With PBEsol on HSE06 geometries, we obtain for the magnesium-manganese pair (Mg<sub>Ga</sub>–Mn<sub>Ga</sub>) in wurtzite GaN (charge 0, spin 3/2, about Cs symmetry, nucleus: Ga with 4 N at 1.94 to 1.95 Å, 3.22 Å from the atom with the most spin, mean of 2 alike) a nuclear quadrupole coupling constant (NQCC) of gallium-69 of 5.09 MHz and a Voronoi atomic spin population ρ of 0.017 electrons.
Calculations on the chlorine-zinc pair (Cl<sub>O</sub>–Zn<sub>Ga</sub>) in monoclinic Ga<sub>2</sub>O<sub>3</sub> (charge +1, spin 1/2, on the Ga site with 4 O at a mean 1.84 Å and the O site with 3 Ga at a mean 1.91 Å, about C1 symmetry, nucleus: Ga with 6 O at 1.92 to 2.08 Å, 2.01 Å from the atom with the most spin) with hybrid DFT (HSE06) yield a nuclear quadrupole coupling constant (NQCC) of gallium-69 of 10.5 MHz, an electric field gradient asymmetry parameter of 0.70, a Voronoi atomic spin population ρ of -0.005 electrons, an integrated s spin density inside the atomic PAW sphere of -0.003 electrons and a p contribution to the site's PAW-sphere spin magnetisation of -0.005 electrons.